clean Mo(110) surface versus an a-Ta2O5 surface with 4.7 OH groups per nm², initial uptake of tetrakis(dimethylamido)molybdenum with no inhibitor, precursor partial pressure 10 Pa / transition-state theory on r2SCAN+rVV10 (no better than guessing on published processes) (remark: this method missed its lab check on sticking probabilities; first steps on ideal surfaces, not a film's selectivity; one patch of a glass that a learned potential made; the slab has a lower form; this approach missed its lab check on selectivity; uptake on Mo(110) may be too high) / log10(R_Mo(110)/R_Ta2O5) for uptake at 150 °C 0.0 / log10(R_Mo(110)/R_Ta2O5) for uptake at 250 °C 0.1 / log10(R_Mo(110)/R_Ta2O5) for uptake at 350 °C 0.6